Simulation summary

Calculations on Ga3AlAs3Sb (space group P3m1) with PBE+D3 yield a calculated energy gap of 0.0 eV.
Calculations on rock-salt RbBr (biaxially strained by -1% in the (001) plane) with PBE0@PBE yield a calculated energy gap of 6.3 eV. As measured, unstrained RbBr (rock salt, Fm-3m) has a band gap of 7.2 eV (mostly low-temperature values).
With DFT-HSE06, we obtain for TiSiO4 (space group Cmmm) (under uniaxial strain of +4.5% in the [001] direction, other dimensions fixed) a calculated energy gap of 2.7 eV.
Calculations on MoVS3Se (space group P3m1) (biaxially strained by -2.4% in the (0001) plane) with DFT (LDA) yield a calculated energy gap of 0.0 eV.
With DFT (LDA), we obtain for LiScO2 (space group R-3m) a calculated energy gap of 3.8 eV.
With PBE+D3(BJ), we obtain for WMoN2Br2 (space group P-6m2) (at 10 GPa) a calculated energy gap of 0.0 eV.
With DFT-r2SCAN, we obtain for CsLaTi2Te6 (space group P-6m2) a calculated energy gap of 0.0 eV.
With DFT-PBE, we obtain for Mg2SnS4 (space group Pnma) (-1.2% uniaxial strain along [010]) a calculated energy gap of 2.1 eV. In experiments on unstrained Mg2SnS4 (orthorhombic, Pnma), the band gap is 2.05 eV (approximate).